First-principles data

formula & symmetry & case & functional & remark & result \\
\hline
TaNbN₂ & C2 & -1% biaxial strain in the (010) plane & DFT-PBE & - & density of states within about 0.4 eV of the Fermi level 0.126 states/eV per atom; energy relative to the unstrained cell 4.518 meV/atom; mean in-plane stress, positive in tension -6.237 GPa \\
MgCuSe₂ & P3m1 & - & PET-MAD-S 1.6 (machine-learned potential) & without LO-TO splitting & highest zone-center phonon 292 cm⁻¹ \\